First-principles data

Compound & Symmetry & Theory & Bulk modulus B [GPa] \\
\hline
Y$_{3}$Al$_{2}$Sn$_{4}$ & C2/m & r2SCAN & 60 \\
MnSb2F12 & P-1 & r2SCAN+U+rVV10 & 25 \\
full-Heusler Ni$_{2}$HfSn & - & r2SCAN & 170 \\
orthorhombic NbO(PO$_{4}$) & - & r2SCAN & 150 \\
La$_{3}$Cu$_{4}$Zn$_{4}$ & Immm & r2SCAN & 72 \\
Sr$_{3}$Ga$_{2}$O$_{6}$ & I4/mmm & r2SCAN & 126 \\
AgAuTa2S4 & P-3m1 & r2SCAN & 111 \\
Tb$_{3}$Pd$_{7}$P$_{4}$ & C2/m & r2SCAN & 144 \\
Ca$_{2}$NiZn$_{3}$Ga$_{4}$ & P-4m2 & r2SCAN & 71 \\
Mo$_{5}$Sb$_{4}$ & I4/m & r2SCAN & 120 \\
Sr$_{7}$In$_{3}$O$_{2}$ & Cmmm & r2SCAN & 40 \\
Sr$_{2}$Pd$_{4}$AuSn$_{3}$ & P-4m2 & r2SCAN & 83 \\
BaOs4Sb12 & Im-3 & r2SCAN & 107 \\
Ca7TiN6 & Ibam & r2SCAN & 91 \\
La$_{2}$Sc & C2/m & r2SCAN & 29 \\
SrMg$_{4}$Si$_{2}$ & P4$_{2}$/mnm & r2SCAN & 51 \\
Y2Ru3Ir & P63/mmc & r2SCAN & 188 \\
La$_{2}$Mg$_{16}$Ag & R3m & r2SCAN & 41 \\
Rb$_{2}$AgRhCl$_{6}$ & Fm-3m & r2SCAN+rVV10 & 41 \\
MgVPd$_{6}$ & P4/mmm & r2SCAN & 161 \\
Sc$_{3}$Mg$_{12}$Ag & P4/mmm & r2SCAN & 46 \\
RhPdCuGa & F-43m & r2SCAN & 197 \\
SrVHO$_{2}$ & P4/mmm & r2SCAN & 139 \\
Ru2HfIn & Fm-3m & r2SCAN & 199 \\
CaLaSi4 & I-4m2 & r2SCAN & 74 \\
Sr$_{3}$Ag$_{4}$In$_{2}$ & C2/m & r2SCAN & 42 \\
TiFeRh$_{6}$ & P4/mmm & r2SCAN & 249 \\
Li$_{3}$YBi$_{2}$ & P-3m1 & r2SCAN & 42 \\
TmNiSn & Pnma & r2SCAN & 103 \\
Tm$_{4}$Rh$_{7}$Ge$_{6}$ & Im-3m & r2SCAN & 154 \\
Th3P4-type Th$_{3}$Sb$_{4}$ & - & r2SCAN+rVV10 & 85 \\
Rb2CrCl5·H2O & Pnma & r2SCAN+U & 14 \\